At the r²SCAN level, polar orthorhombic Hf0.5Zr0.5O2 (space group 29) with a cation-site Ti fraction of 6.25% ((111) thin film under -1% epitaxial strain, equal biaxial, one Hf15Zr15Ti2O64 SQS supercell, single-domain, Cartesian 1 along the longest lattice vector of the polar cell, 3 along +P with fluorite as the zero of polarization) (remark: not checked against measurements) shows an elastic constant C11 of 363 GPa, an elastic constant C22 of 400 GPa, an elastic constant C33 of 389 GPa, an elastic constant C23 of 127 GPa, an elastic constant C13 of 101 GPa and an elastic constant C12 of 138 GPa. At the HSE06 level, Bi_Sn in free-standing monolayer 1T-SnS2 (remark: such values missed their lab check) shows a transition level above valence band (+1/0) of 0.59 eV, a transition level below conduction band (+1/0) of 1.93 eV, a transition level relative to the vacuum level (+1/0) of -6.85 eV, a transition level above valence band (0/-1) of 1.34 eV, a transition level below conduction band (0/-1) of 1.18 eV and a transition level relative to the vacuum level (0/-1) of -6.10 eV. According to optB88-vdW//rev-vdW-DF2, the elementary step Al(C2H5)Cl2* → AlCl2* + C2H5* on Al3Sc(111) with mixed Al/Sc termination (remark: the same calculation in rev-vdW-DF2 missed its lab check) has an activation barrier from the adsorbed reactant of 0.87 eV and an energy of the transition state relative to the gas-phase reactant of -0.99 eV. According to r2SCAN+rVV10, the band of the wag of NH2 bonded to Si (mixed with the Si-N stretch of NH2 bonded to Si; 2 modes per cell) at the reacting site after the step N-H* + HfCl4 → N-HfCl3* + HCl on α-cristobalite SiO2(101) with 4.9 NH2 per nm² (1.6 nm² cell) (remark: such values missed their lab check in r2SCAN+rVV10; one of several forms of this termination; the product may have lower forms; less sure, as it couples to atoms that were held) has a harmonic wavenumber of the band's lowest mode of 603 cm-1, a harmonic wavenumber of the band's highest mode of 616 cm-1, a harmonic wavenumber (as seen by a field normal to the surface) of 615 cm-1 and a harmonic wavenumber (as seen by a field parallel to the surface) of 610 cm-1. At the CCSD(T)//ωB97X-D3(BJ) level, the F-loss channel forming BHCl⁻ in DEA to gaseous BHFCl (remark: not checked against measurements) shows a thermochemical threshold energy at 0 K of 6.49 eV. At the r2SCAN-D4//ωB97X-D3(BJ) level, the gas-phase dissociative ionization e⁻ + SiF3(OtBu) → SiF3 + OtBu⁺ (rearranged) + 2 e⁻ (remark: not checked against measurements) shows a thermochemical threshold energy at 0 K of 11.12 eV. At the r2SCAN+rVV10 level, single Ni atom on freestanding 1H-MoS2 monolayer with an S divacancy formed by removing the top and bottom S atoms of one column (at its landing site) shows a Bader charge of Ni of 0.03 e, a Hirshfeld moment of Ni of 0.00 μB, a net spin moment of 0 μB and a shortest Ni-Mo distance of 2.47 Å. According to PBE0-D3(BJ), gaseous Co(C5Me5)2 has a dipole moment of 0.00 D, a HOMO energy of -3.61 eV, a calculated HOMO-LUMO gap of 3.07 eV, a zero-point energy of 1165.1 kJ/mol, a standard entropy at 298 K of 707 J/(mol K) and a harmonic wavenumber of the strongest infrared band of 3035 cm-1. According to r²SCAN, interstitial Li in amorphous Si4O5N2 (average of the lowest-energy sites of the cells) (remark: not checked against measurements; a learned potential made the glass; charge or spin leaves the guest in some cells) has a transition level above valence band (+1/0) of 2.64 eV. At the r²SCAN level, a nearest-neighbor P_C–O_C pair in 4H-SiC (4H polytype, charge +1, on the C site with 4 Si at 1.89 Å, atom: O with 2 Si at 1.68 to 1.69 Å, part of the defect) shows a Bader charge of O (ground state) of -1.66 e. At the r²SCAN level, a Zn atom (bonded to 5 O; 2.81 Å from the defect) at interstitial H (charge +1; as a hydroxyl; nearest metals In at 2.4 Å, In at 2.8 Å, Zn at 2.8 Å, In at 2.8 Å and In at 2.9 Å) in a-InGaZnO (In:Ga:Zn = 3:1:1) (remark: such values missed their lab check; a learned potential made the glass) shows a quadrupole coupling C_Q of ⁶⁷Zn of 25.3 MHz and a field-gradient asymmetry η of 0.75. According to transition-state theory on r2SCAN+rVV10, the reaction O-H* + Hf(NMe2)4 → O-Hf(NMe2)3* + HNMe2 (Hf(NMe2)4 = tetrakis(dimethylamido)hafnium) at a full inhibitor layer of trimethoxy(propyl)silane (bound by Si(nPr)(OMe)3 + H* → SiC5H13O2* + CH4O; 2.3 per nm²), less one molecule per cell, on monoclinic ZrO2(-111), hydroxylated (4.5 bridging OH per nm²) (supercell area 1.33 nm², p_gas = 10 Pa) (remark: not checked against measurements; with estimated vibrations) has a log10 of the net rate per site in s⁻¹, ignoring competing reactions (150 °C) of 4.1, a log10 of the net rate per site in s⁻¹, ignoring competing reactions (250 °C) of 4.1 and a log10 of the net rate per site in s⁻¹, ignoring competing reactions (350 °C) of 4.0. According to RPBE-D3//r2SCAN+rVV10, clean alpha-phase MoO3(010) substrate after SiH4 adsorption (coverage 0.77 per nm², reacted: split into SiH2 (on O) and H2 (unbound), 2 Si-H bonds opened and 1 H-H bond formed) (remark: not checked against measurements; electrons probably enter the slab's conduction band, so it's sensitive to the cell and method; other products may be lower) has a reactive adsorption energy from the gas (negative if exothermic) of -1.46 eV. At the LAK on r2SCAN geometries level, a Zn atom (bonded to 5 O at 1.97 to 2.17 Å) in amorphous InGaZnO4 (defect-free, quenched sample 8) (remark: such values missed their lab check; a learned potential made the glass) shows a quadrupole coupling C_Q of ⁶⁷Zn of -15.1 MHz. At the rev-vdW-DF2//r2SCAN+rVV10 level, the reaction MoCl5 → MoCl4* + Cl* at a full inhibitor layer of aniline (bound by aniline → C6H6N* + ½ H2; 4.3 per nm²) on bare NiAl(110) (0.92 nm² cell) (remark: not checked against measurements; the inhibitors move aside, over an unknown barrier; the top may be a constrained point on the way into the layer) shows a transition-state energy (relative to the separated reactants) of 1.53 eV. According to transition-state theory on rev-vdW-DF2//r2SCAN+rVV10, the reaction [C2H3O2]* + Ru(C6H6)(chd) → [C2H3O2]Ru(C6H6)* + chd (Ru(C6H6)(chd) = (benzene)(1,3-cyclohexadiene)ruthenium) at a full inhibitor layer of acetic acid (bound by AcOH + NH2* → C2H3O2* + NH3; 4.3 per nm²), less one molecule per cell, on amorphous Si3N4 with 4.3 NH2 and 4.3 NH per nm² (1.16 nm² cell, gas at 10 Pa) (remark: not checked against measurements; from a constrained structure, not a true saddle; its edge-sharing tetrahedra may be unusually reactive; one patch of a glass that a learned potential made; the slab has a lower form; the true top may be higher; with estimated vibrations) has a log10 of the rate constant of the reaction from the adsorbed state in s⁻¹ (250 °C) of -14.0. At the transition-state theory on r2SCAN+rVV10 level, methoxo(methyl)bis(methylcyclopentadienyl)hafnium adsorbed on bare cubic TaN(100), distorted (lateral cell area: 1.54 nm²) (remark: not checked against measurements; a structure isn't fully relaxed; its electronic state is in doubt; the ideal slab's distortion is peculiar to this cell) shows a Arrhenius activation energy of molecular desorption (250 °C) of 2.23 eV, a log10 of the prefactor of molecular desorption in s⁻¹ (250 °C) of 21.5, a log10 of the rate constant of molecular desorption in s⁻¹ (150 °C) of -5.1, a log10 of the rate constant of molecular desorption in s⁻¹ (250 °C) of 0.0, a log10 of the rate constant of molecular desorption in s⁻¹ (350 °C) of 3.4 and a log10 of the rate constant of molecular desorption in s⁻¹ (450 °C) of 5.9. At the B3LYP-D4/C-PCM level, the second transition state in the aqueous cleavage of the Ti-N bond of Ti(OH)3-NHTi(OH)3 (a cluster model of the oxidised surface of a nitride of Ti) by HF with H3O⁺ (3 further explicit waters, etchant at 1 mol/L, its parts already together, a path on which the metal first binds the new group; at this point: Ti-N breaks) shows a Ti-N distance (bond to the leaving group) of 3.024 Å and a magnitude of the imaginary frequency of 67 cm-1. At the scalar-relativistic MP2 level, the Rb + Pt system (two neutral atoms in free space) (head-on approach along the lowest potential curve found, at the stated c.m. energy) (remark: not checked against measurements) shows a distance of closest approach (at 300 eV) of 0.950 Å, a distance of closest approach (at 1000 eV) of 0.707 Å and a distance of closest approach (at 3000 eV) of 0.518 Å. At the scalar-relativistic r2SCAN level, an isolated pair of neutral F and Re atoms (lowest electronic state found, spin-unrestricted) shows a net number of unpaired spins (0.2 Å apart) of 2, a net number of unpaired spins (0.25 Å apart) of 2, a net number of unpaired spins (0.3 Å apart) of 2, a net number of unpaired spins (0.35 Å apart) of 2, a net number of unpaired spins (0.4 Å apart) of 2 and a net number of unpaired spins (0.45 Å apart) of 2. According to transition-state theory on rev-vdW-DF2//r2SCAN+rVV10, the reaction Mo(MeCp)(CO)2(NO) → O* + C8H7MoNO2* (Mo(MeCp)(CO)2(NO) = dicarbonyl(methylcyclopentadienyl)(nitrosyl)molybdenum) at a full inhibitor layer of butanethiol (bound by BuSH → C4H9* + S* + ½ H2; 2.7 per nm²), less one molecule per cell, on bare tungsten(110) (supercell area 1.48 nm², p_gas = 10 Pa) (remark: not checked against measurements; an upper limit; other bonds change too; with estimated vibrations) has a log10 of the net rate per site in s⁻¹, ignoring competing reactions (150 °C) of 4.2, a log10 of the net rate per site in s⁻¹, ignoring competing reactions (250 °C) of 4.2 and a log10 of the net rate per site in s⁻¹, ignoring competing reactions (350 °C) of 4.1. At the transition-state theory on r2SCAN-D4//PBE0-D3(BJ) level, the gas-phase reaction ZrMe4 + NH3 → ZrMe3(NH2) + CH4 (remark: not checked against measurements; the barrier from the reactants' complex may be much higher) shows a log10 of the rate per molecule in s⁻¹ under 100 Pa of the co-reactant (200 °C) of 0.6, a log10 of the rate per molecule in s⁻¹ under 100 Pa of the co-reactant (300 °C) of 1.1 and a log10 of the rate per molecule in s⁻¹ under 100 Pa of the co-reactant (400 °C) of 1.5. According to harmonic transition-state theory on rev-vdW-DF2, the reaction acac* → CH3C(O)CHC(CH2)O* + H* on Si-terminated CoSi2(111) (acac: acetylacetonate) (remark: this method missed its lab check on barriers) has a log10 of the forward rate constant in s⁻¹ (200 °C) of 6.9, a log10 of the forward rate constant in s⁻¹ (300 °C) of 7.7, a log10 of the forward rate constant in s⁻¹ (400 °C) of 8.3 and a log10 of the backward rate constant in s⁻¹ (300 °C, per site at unit coverages) of 5.6. At the r2SCAN+rVV10 level, the band of the antisymmetric Ge-H stretch of GeH3 bonded to Si (one mode per cell) at the reacting site before the step GeH3* → GeH* + H2(g) (at two bonded surface atoms (Si-GeH3 and Si-H)) on otherwise hydrogen-terminated Si(110) surface (lateral cell size 1.3 nm²) shows a harmonic wavenumber of 2126 cm-1, an anharmonic wavenumber (Morse estimate) of 2048 cm-1 and a harmonic wavenumber with D in place of H of 1516 cm-1.